DFT results

In3AlAs4 (P-43m, no. 215), Mg dopant on an In site, ordered phase of the alloy by DFT-HSE06 → nearest-neighbor Mg-As distance (charge state -1) 2.58 Å, off-center displacement of Mg (charge state -1) 0.01 Å
CuAu-ordered GaAlAs2 (P-4m2), interstitial Mg, an ordered alloy by DFT-r2SCAN (remark: the guest may have taken a host atom's site) → nearest-neighbor Mg-As distance (charge state 0) 2.45 Å
cubic AlAs, Mg dopant on an Al site by DD-RSH-CAM (remark: this charge state isn't settled) → nearest-neighbor Mg-As distance (charge state 0) 2.52 Å, off-center displacement of Mg (charge state 0) 0.00 Å